- baddeleyite (zirconia), interstitial F neighboring a F dopant on an O site, in its lowest form at each charge: hybrid DFT (HSE06) (remark: not checked against measurements) (0/1+) charge transition level above the VBM 0.72 eV, pressure coefficient of ε(+1/0) − EV -20 meV/GPa, rate of change with pressure of EC − ET for the (+1/0) level 17 meV/GPa
- SiO2 on the polar planes of SiC (4H polytype, model 3), Si atom (bonded to 3 O at 1.60 to 1.64 Å and 1 C at 1.88 Å; 1.3 Å into the amorphous SiO2 from the interface at the C face (000-1) of 4H-SiC) in a stack: r2SCAN ΔSCF on HSE06 geometries (remark: atoms' shifts narrowly missed their lab check; one small model of the interface; the frozen core made Si's shifts 12% too large in test molecules; includes this model's interface dipole) Si 2p binding energy shift relative to the average inside the 4H-SiC 1.83 eV
- SiF2I* → SiFI* + F* on the Si-terminated C54-TiSi2(111) surface: r2SCAN+rVV10//rev-vdW-DF2 (remark: the same calculation in rev-vdW-DF2 missed its lab check) ETS − EIS, with the adsorbed reactant as initial state 0.56 eV
- the Σ11 (113)[1-10] symmetric tilt grain boundary in CsCl-type RhAl: RPBE (remark: not checked against measurements) work of separation into two free surfaces 2.78 J/m²
- α-Al2O3 (R-3c), vacancy of O next to a vacancy of O, charge -1, spin 1/2, about Ci symmetry, nucleus: Al with 3 O at 1.88 to 2.06 Å, with the most spin, mean of 2 alike: DD-PBE0 on HSE06 geometries (remark: the isotropic part lacks core polarization) ²⁷Al isotropic hyperfine coupling constant 243 MHz, b(²⁷Al) = (A∥ − A_iso)/2 25.7 MHz
- a-GaZnO (Ga:Zn = 2:1), Ga atom (with a share of the trapped electrons; neighbours O at 1.85, 1.88 and 1.93 Å; nearest metal Ga at 2.64 Å; 1.61 Å from the defect) at an O vacancy (charge 0; the missing O was bonded to 3 Ga; nearest metals Ga at 1.4 Å, Ga at 1.6 Å, Ga at 2.3 Å, Zn at 3.2 Å and Ga at 3.3 Å): HSE06 ΔSCF on r2SCAN geometries (remark: not checked against measurements; a learned potential made the glass) XPS chemical shift ΔEb of the Ga 2p level relative to its mean in the defect-free film -0.68 eV
- IGZO (InGaZnO4) (No. 10), vacancy on the O sublattice neighboring a N dopant on an O site, with its cations ordered, on the O site with 2 Ga + 2 Zn neighbours at a mean 1.99 Å and the O site with 2 Ga + 2 Zn neighbours at a mean 1.99 Å, net spin 1 μB at charge +2 and 0 μB at charge +1, in a metastable form at charge +2: DD-r2SCAN (remark: the pair isn't bound at some charges) mass-weighted structural difference ΔQ = (Σ mi ΔR_i²)^½ between charge states +2 and +1 2.81 amu^½ Å, maximum atomic displacement between charge states +2 and +1 0.15 Å
- reaction H2O + W(O)2(OH)(OW(O)2(OH)) → 2 W(O)2(OH)2 in aqueous solution, undissociated molecules at 1 mol/L in pure water, no explicit solvent: ωB97M-V/SMD//B3LYP-D4 (remark: checked against only a few measurements) reaction Gibbs energy ΔrG at 25 °C 1.2 kJ mol⁻¹, electronic reaction energy 19.2 kJ mol⁻¹
- a free-standing (110) film of 6 cation layers cut from tetragonal (P42/nmc) HfO2, indexed on a 3.6 × 3.6 × 5.2 Å cell, with 1 × (O replaced by 2 Cl) on each face per 26 Å² cell: PBEsol on r2SCAN+rVV10 geometries (remark: not checked against measurements) bulk energy of the parent phase with respect to monoclinic P21/c bulk 134.8 meV per cation
- amorphous SiOCN with 11 at.% H (Si40O40N18C10H14 model), reaction Si-N + H2O → Si-OH + H-N of one molecule with one Si-N bond, lowest found in a search over such bonds: PBE0-D3(BJ) on r2SCAN+rVV10 geometries (remark: barely checked against measurements; the glass is a bond-switching model; probably about 0.2 eV too low, to judge by coupled cluster on molecules; the attacked bond doesn't fully break) transition state energy ETS (referenced to the free gas and pristine glass) 0.21 eV
- the gas-phase dissociative electron attachment e⁻ + SbMe2(NCO) → SbMe2 + NCO⁻: ωB97M-V//ωB97X-D3(BJ) (remark: not checked against measurements) minimum energy thermochemically required for the reaction at 0 K 0.01 eV
- gas-phase dissociative attachment (e + GaH2(OH) → OH + GaH2⁻): PBE0-D3(BJ)//ωB97X-D3(BJ) (remark: not checked against measurements) minimum energy thermochemically required for the reaction at 0 K 3.32 eV
- bare Mo(110) slab, surface Mo atom (bonded to 10 Mo, and to N of the adsorbate; 0.1 Å above the adsorbate-free surface's top heavy atom; one of 2 alike) beside reacted Sn(NMe2)4 (split into C4H12N2Sn (on Mo) and 2 × C2H6N (on Mo)), coverage 0.89 per nm²: r2SCAN+rVV10 (remark: other products may be lower) shortest Mo–Mo bond length 2.66 Å, maximum Mo–Mo bond length 3.18 Å, length of the Mo-N bond to the adsorbed species 2.15 Å
- D019 Al3Y(0001) under a thin melt-quenched Al2O3 layer, layer of 51 atoms per nm², mean of 2 samples, 137 Å² surface cell: PBEsol + Boltzmann transport (remark: the same calculation in r2SCAN missed its lab check on pure metals; a learned potential made the layer) 1 - p (0 for a specular surface) 0.816, Δρ·d per surface, thick-film limit 49.75 μΩ cm nm
- W(CH3)* + H* → W* + CH4* on W(110): RPBE//rev-vdW-DF2 (remark: this method puts whole depositions too far uphill) reaction energy with each species adsorbed separately 0.41 eV
- amorphous In-Ga-Zn oxide (In:Ga:Zn = 5:1:3), O atom (bonded to 2 Ga and 1 Zn; 2.96 Å from the defect) at an O vacancy holding one H (charge +1; as H on metal; the missing O was bonded to 1 Ga and 2 Zn; nearest metals Ga at 1.9 Å, Zn at 2.0 Å, Zn at 2.3 Å, In at 3.0 Å and Ga at 3.4 Å): DFT (r2SCAN) (remark: not checked against measurements; a learned potential made the glass; without the cell's charged background, about 0.2 eV higher per unit of positive charge; with the core hole its sign may differ) initial-state O 1s binding energy relative to the average for oxygen in the defect-free film 0.18 eV, initial-state contribution to the O 1s binding energy shift, referenced to the same atom with no defect present 0.11 eV
- Ca-substituted m-phase ZrO2 (P21/c) with a Ca cation fraction of 6.25% and a compensating O-vacancy fraction of 3.12%, stress-free, one quasi-random Zr30Ca2O62 cell: r2SCAN+rVV10 (remark: not checked against measurements; the polar phase is strongly distorted) total energy relative to the ferroelectric orthorhombic phase (Pca21) -18.5 meV per formula unit
- aqueous half-reaction [IrCl(H2O)5]³⁺ + e⁻ ⇌ [IrCl(H2O)5]²⁺: r2SCAN-D4/SMD//B3LYP-D4 with no outer waters and a literature proton hydration energy (remark: the same calculation in ωB97M-V/SMD missed its lab check; the method's mean absolute error on like measurements is 0.26 V; a structure keeps a stray imaginary mode) E° vs SHE 2.33 V
- CHCHCCCH2CHC* → CCHCH2CCCHC* + H* on Ir(111): RPBE//rev-vdW-DF2 (remark: not checked against measurements) reaction energy with each species adsorbed separately 0.32 eV
- a shorted capacitor of wurtzite Al0.67Sc0.33N (0001) between Rh(110) electrodes, 8 cation planes thick, ordered alloy with zigzag chains of the rarer cation, fcc Rh strained to fit the film, abrupt single-domain model, planes counted from the interface that the polarization points away from: r2SCAN+rVV10 (remark: not checked against measurements; the electrode is strained by up to 5.0%) average atoms-in-molecules (AIM) charge per cation in cation layer 7 2.23 e, average atoms-in-molecules (AIM) charge per cation in cation layer 8 2.14 e
- gaseous GeH3(SiMe3), name: (trimethylsilyl)germane: binary-encounter-Bethe (BEB) theory on Hartree-Fock orbitals with an ωB97M-V threshold (remark: not checked against measurements) Maxwellian electron-impact ionization rate coefficient at Te = 2 eV 4e-16 m³/s, Maxwellian electron-impact ionization rate coefficient at Te = 3 eV 3.4e-15 m³/s, Maxwellian electron-impact ionization rate coefficient at Te = 5 eV 2.3e-14 m³/s, Maxwellian electron-impact ionization rate coefficient at Te = 10 eV 1.2e-13 m³/s
- CF2SH⁺ formation from gaseous CF3SH⁺ by neutral loss of F, parent molecule: trifluoromethanethiol: ωB97M-V//ωB97X-D3(BJ) (remark: not checked against measurements) energy of dissociation at 0 K 2.08 eV
- antiparallel SnSe2 homobilayer with the stacking sequence AbC AcB, at +2% biaxial strain, sites lettered from the bottom, anions in capitals: optB86b-vdW (remark: not checked against measurements) potential step (top vacuum minus bottom vacuum) 36.8 mV, wavenumber of the rigid-layer shear mode 20.0 cm-1, rigid-layer breathing mode frequency 27.9 cm-1, avg. ESP at upper-layer atoms minus avg. ESP at lower-layer atoms 41.4 mV
- clean Si(100)-p(2×2) with buckled dimers, Cl atom (in Cl2Ge; bonded to Ge, and to Si of the surface; one of 2 alike) of reacted GeCl4 (split into Cl2Ge (on Si) and 2 × Cl (on Si)), coverage 0.85 per nm²: r2SCAN on r2SCAN+rVV10 geometries (remark: other products may be lower) ground-state q_Bader(Cl) -0.65 e, Bader charge of Cl with the core hole (hole charge included) -0.03 e, core-hole-induced increase in the adsorbate's Bader electron count (overestimates CT) 0.31, difference between the highest and lowest initial-state Cl 2p3/2 shifts of like atoms 0.12 eV
- the gas-phase reaction ScF3 + H2O → ScF2(OH) + HF: ωB97M(2)//PBE0-D3(BJ) (remark: not checked against measurements) enthalpy change of the reaction at 298 K 49.9 kJ mol⁻¹
- gas-phase reaction Rh(MeCp)(cod) + H2 → RhH(cod) + MeCpH, cod: 1,5-cyclooctadiene: transition-state theory on ωB97M(2)//PBE0-D3(BJ) (remark: not checked against measurements; the saddle lies below the separated products; far from the other functionals; oxidative addition wasn't searched) lg(k′/s⁻¹) at 200 °C and 100 Pa coreactant partial pressure, pseudo-first-order -16.0, lg(k′/s⁻¹) at 300 °C and 100 Pa coreactant partial pressure, pseudo-first-order -11.9, lg(k′/s⁻¹) at 400 °C and 100 Pa coreactant partial pressure, pseudo-first-order -9.5
- free pair of neutral silicon and calcium atoms, lowest electronic state found, positive if the Ca end is positive: scalar-relativistic r2SCAN dipole moment at a separation of 0.45 Å 1.45 D, dipole moment at a separation of 0.5 Å 1.62 D, dipole moment at a separation of 0.6 Å 2.19 D, dipole moment at a separation of 0.7 Å 2.42 D, dipole moment at a separation of 0.8 Å 4.15 D, dipole moment at a separation of 0.9 Å 3.34 D
- SiOCH, modeled as methylated amorphous SiO2 with 2.8 Si-CH3 and 1.4 OH per nm², reaction O-H* + Ge2H6 → O-GeH3* + GeH4, 1.45 nm² cell: HSE06-D3(BJ)//r2SCAN+rVV10 (remark: r2SCAN+rVV10 missed its lab check on barriers; one patch of a glass that a learned potential made; the slab may have a lower form) energy barrier with respect to the adsorbed state 2.20 eV, transition-state level, with the zero of energy at the separated reactants 1.60 eV
- tetragonal (P42/nmc) phase of HfO2 doped with Cr on 18.8% of cation sites, with 4.69% of the O sites vacant for charge compensation, stress-free, one quasi-random Hf26Cr6O61 cell: r2SCAN+rVV10 (remark: the tetragonal cell is distorted, and is tetragonal only on average) cell volume divided by the number of cation sites 32.04 Å³, total spin moment of the supercell, FM-initialized 18 μB
- gas-phase reaction Sn(SiCl3)Cl3 → SnCl3 + SiCl3: PBE0-D3(BJ) initial-state Sn-Si bond length for the ligand that is lost 2.573 Å, total WMBO to the leaving ligand 0.76, relaxed force constant of the bond that breaks 138 N/m, q_Bader(LG), reactant (LG = leaving group) 0.03 e, non-ZPE-corrected dissociation energy to fragments in their unrelaxed geometries 249 kJ mol⁻¹
- bare Co(0001), ordered monolayer of the carboxylic acid C3H6O2 (R-COOH → RCOO* + ½ H2, R = ethyl), 5.44 molecules per nm², 2 per cell: r2SCAN+rVV10 on rev-vdW-DF2 geometries (remark: not checked against measurements; uncertain by about 0.2 μB) spin moment change Δms of the FM slab on coating 0.2 μB per molecule
- clean (100)-oriented TiN surface, Cl atom (bonded to Si, and to Ti of the surface; Cl-Si 2.12 Å, Cl-surface Ti 2.77 Å) of intact adsorbed Si(nPr)Cl3, coverage 0.86 per nm²: PBEsol ΔSCF on r2SCAN+rVV10 geometries (remark: its lab check passed, but had no case like this; at best metastable, as a reacted form is lower; a bond of the surface opens) Cl 2p3/2 binding energy (referenced to the Fermi level, calibrated to one measured line) 200.36 eV